Simulation summary

formula & symmetry & case & theory & remark & result \\
\hline
Li8 Pb3 & C2/m, no. 12 & - & HISS & - & density of electronic states g(E) within roughly 0.4 eV on either side of the Fermi level 0.189 states/eV per atom \\
Hf3 Ir5 & Pbam, no. 55 & - & BEEF-vdW & - & density of electronic states g(E) within roughly 0.4 eV on either side of the Fermi level 0.426 states/eV per atom \\
Co3 Si1 & P6$_{3}$/mmc, no. 194 & molybdenum atom occupying a cobalt lattice site, on 1 of 18 sublattice sites & MS-B86bl & - & density of electronic states g(E) within roughly 0.4 eV on either side of the Fermi level 0.925 states/eV per atom \\
Ag7 Al1 & P$\bar{1}$, no. 2 & neutral boron at an interstitial site, 24-site supercell & r2SCAN+D3(BJ) & - & density of electronic states g(E) within roughly 0.4 eV on either side of the Fermi level 0.243 states/eV per atom \\
C1 Hf4 N5 Ti2 & P3m1, no. 156 & neutral carbon vacancy, 48-site supercell & PBEsol & - & density of electronic states g(E) within roughly 0.4 eV on either side of the Fermi level 0.328 states/eV per atom \\
La3 O6 Zn1 & Cmc2$_{1}$, no. 36 & - & HSE06 & - & density of electronic states g(E) within roughly 0.4 eV on either side of the Fermi level 0.544 states/eV per atom \\
InGa7N7As & Pm & neutral N vacancy (site 6 of 7), 32-atom cell & r2SCAN+SOC & - & density of electronic states g(E) within roughly 0.4 eV on either side of the Fermi level 0.082 states/eV per atom \\
Au8 Hf2 Zn1 & C2/m, no. 12 & - & vdW-DF3-opt1 & - & density of electronic states g(E) within roughly 0.4 eV on either side of the Fermi level 0.326 states/eV per atom \\
A15 Ta$_{3}$Sn & - & manganese atom occupying a tin lattice site, on 1 of 8 sublattice sites & LDA & - & density of electronic states g(E) within roughly 0.4 eV on either side of the Fermi level 0.979 states/eV per atom \\
Mg6AuZn & C2/m & Cd substituting for Au, 1 in 4 & r2SCAN & - & density of electronic states g(E) within roughly 0.4 eV on either side of the Fermi level 0.321 states/eV per atom \\
Co1 Ir1 Sc1 Zr1 & F$\bar{4}$3m, no. 216 & - & r2SCAN & - & density of electronic states g(E) within roughly 0.4 eV on either side of the Fermi level 0.371 states/eV per atom; spin polarisation near the Fermi level 55.45 %; largest local spin magnetic moment μ$_{spin}$ 1.480 μB \\
CoNiGe4 & Fmmm & Si substituting for Ge, 1 in 16 & PBEsol & - & density of electronic states g(E) within roughly 0.4 eV on either side of the Fermi level 0.384 states/eV per atom \\
Ag3 Bi3 Ga1 S8 & R$\bar{3}$m, no. 166 & neutral silver-on-sulfur antisite (6-fold site), 30-site supercell & r2SCAN+D3(BJ)-ATM & - & density of electronic states g(E) within roughly 0.4 eV on either side of the Fermi level 0.220 states/eV per atom \\
Co1 Cu2 Sc3 & Cmmm, no. 65 & tungsten atom occupying a scandium lattice site (8-fold site), with 16.7% tungsten & HSE06 & doubtful & density of electronic states g(E) within roughly 0.4 eV on either side of the Fermi level 0.427 states/eV per atom; spin polarisation near the Fermi level 7.90 %; net spin magnetic moment per cell 1.761 μB; largest local spin magnetic moment μ$_{spin}$ 1.753 μB \\
Co2 La1 Y1 & C2, no. 5 & zinc atom occupying a cobalt lattice site (site 1 of 2), on 1 of 14 sublattice sites & HSE06 & doubtful: it relaxed to a cell whose proportions differ from the given one's by over 8% & density of electronic states g(E) within roughly 0.4 eV on either side of the Fermi level 0.528 states/eV per atom \\
Mg2 Pt3 Zr1 & P$\bar{3}$m1, no. 164 & - & HSE06 & - & density of electronic states g(E) within roughly 0.4 eV on either side of the Fermi level 0.395 states/eV per atom \\
Ca8 In1 Mg2 & Imm2, no. 44 & - & PBEsol & - & density of electronic states g(E) within roughly 0.4 eV on either side of the Fermi level 0.935 states/eV per atom \\
Ca1 In2 Sn1 Te4 & P2/m, no. 10 & neutral tellurium self-interstitial, 32-site supercell & MGGAC & - & density of electronic states g(E) within roughly 0.4 eV on either side of the Fermi level 0.342 states/eV per atom \\
TiIr2In & P4/mmm & neutral N interstitial, 32-atom cell & LDA & - & density of electronic states g(E) within roughly 0.4 eV on either side of the Fermi level 0.446 states/eV per atom \\
Ba2 Ga3 Ge4 In1 & P$\bar{4}$m2, no. 115 & zinc atom occupying an indium lattice site, on 1 of 4 sublattice sites & HSE12s & - & density of electronic states g(E) within roughly 0.4 eV on either side of the Fermi level 0.272 states/eV per atom \\
Ag1 Cu1 Mg3 Y3 Zn1 & P3, no. 143 & aluminum atom occupying a zinc lattice site, on 1 of 6 sublattice sites & r2SCAN & - & density of electronic states g(E) within roughly 0.4 eV on either side of the Fermi level 0.769 states/eV per atom \\
Fe5 Ga2 Mn5 & C2/m, no. 12 & - & AM05 & doubtful & density of electronic states g(E) within roughly 0.4 eV on either side of the Fermi level 0.989 states/eV per atom; spin polarisation near the Fermi level 2.54 %; largest local spin magnetic moment μ$_{spin}$ 1.845 μB \\
Ag2 Pd2 Sr7 & Imm2, no. 44 & - & r2SCAN+SOC & - & density of electronic states g(E) within roughly 0.4 eV on either side of the Fermi level 0.586 states/eV per atom \\
A15 Mo3Si & Pm-3n & Pt substituting for Si, 1 in 8 & HLE17 & - & density of electronic states g(E) within roughly 0.4 eV on either side of the Fermi level 0.548 states/eV per atom \\